First-principles data

Q: What does r2SCAN give for Sr$_{2}$ZrSnO$_{6}$ (I4/m)?
A: The mean electron mass is 0.53 m_e.

Q: What does r²SCAN+rVV10 give for PbGe4C5 (R3m)?
A: The mean electron mass is 0.34 m_e.

Task: estimate the PBE result for LuSi2NbO8 (I-4m2) (remark: doubtful).
Answer: mean electron mass 2.27 m_e

Q: What does rev-vdW-DF2 give for Hf$_{4}$ZrTi$_{3}$S$_{16}$ (P$\bar{3}$m1) (remark: doubtful: the gap is so narrow that the bands may be inverted)?
A: The mean electron mass is 0.62 m_e.

Q: What does LDA give for InOBr (Pmmn)?
A: The mean electron mass is 0.24 m_e.

Q: What does RPBE give for Lu6TaNbO14 (C2/m) (remark: doubtful)?
A: The mean electron mass is 2.27 m_e.

Task: estimate the PBE result for Cd$_{2}$Zn$_{2}$Te$_{3}$Se (Fmm2).
Answer: mean electron mass 0.06 m_e

Q: What does r2SCAN give for InGa$_{3}$AlPAs$_{4}$ (Cm)?
A: The mean electron mass is 0.07 m_e.

Q: What does r²SCAN+rVV10 give for MoO3-II (P21/m)?
A: The mean electron mass is 1.07 m_e.

Task: estimate the PBEsol result for Te$_{4}$TiGeO$_{12}$ (P$\bar{1}$) (remark: doubtful).
Answer: mean electron mass 2.20 m_e

Q: What does r2SCAN give for In$_{3}$AsP$_{2}$ (Cmc2$_{1}$)?
A: The mean electron mass is 0.06 m_e.

Q: What does r²SCAN+rVV10 give for W2S3Te (Pmn21) (remark: doubtful)?
A: The mean electron mass is 0.52 m_e.